HISS gives an O vacancy in amorphous In-Ga-Zn oxide (In:Ga:Zn = 4:1:1) (mean over sites) (remark: a learned potential made the glass; not checked against measurements) a lowest one-hop vacancy diffusion barrier, q = +2 of 0.64 eV.
r2SCAN predicts that an O vacancy in amorphous InGaZnO4 (mean over sites) (remark: a learned potential made the glass; not checked against measurements) has a lowest one-hop vacancy diffusion barrier, q = +2 of 0.62 eV.
r2SCAN predicts that vacant O site in amorphous In–Zn oxide (In:Zn = 5:1) (averaged over sites) (remark: a learned potential made the glass; not checked against measurements) has a lowest one-hop vacancy diffusion barrier, q = +2 of 0.54 eV.
DD-PBE0 predicts that an O vacancy in amorphous In-Ga-Zn oxide (In:Ga:Zn = 3:1:2) (mean over sites) (remark: a learned potential made the glass; not checked against measurements; only 13 of 28 sites gave a value; in r2SCAN it would probably ionise first at most sites; a larger cell would probably lower r2SCAN's barrier at most sites) has a lowest one-hop vacancy diffusion barrier, q = 0 of 1.85 eV.
DD-PBE0 predicts that H interstitial in 3:2:1 (In:Ga:Zn) amorphous In-Ga-Zn oxide (averaged over sites) (remark: a learned potential made the glass; not checked against measurements; only 14 of 32 sites gave a value; in r2SCAN it would probably ionise first at some sites; a larger cell would probably lower r2SCAN's barrier at some sites) has a lowest saddle-point energy relative to the metal-bound H state for a single hop to a hydroxyl, q = -1 of 0.96 eV.
r2SCAN predicts that vacant O site in amorphous In–Zn oxide (In:Zn = 1:3) (averaged over sites) (remark: a learned potential made the glass; not checked against measurements) has a lowest one-hop vacancy diffusion barrier, q = +2 of 0.55 eV.
HSE06 (relaxed in HSE06) gives H interstitial in 2:3:1 (In:Ga:Zn) amorphous In-Ga-Zn oxide (averaged over sites) (remark: a learned potential made the glass; not checked against measurements; only 13 of 32 sites gave a value; in r2SCAN it would probably ionise first at some sites; a larger cell would probably lower r2SCAN's barrier at some sites) a lowest saddle-point energy relative to the metal-bound H state for a single hop to a hydroxyl, q = -1 of 1.15 eV.
HSE06 (relaxed in HSE06) gives H interstitial in amorphous In-Zn-O (In:Zn = 1:2) (averaged over sites) (remark: a learned potential made the glass; not checked against measurements; in r2SCAN it would probably ionise first at some sites; a larger cell would probably lower r2SCAN's barrier at some sites) a lowest barrier for a single H hop between metal atoms, charge state -1 of 0.71 eV.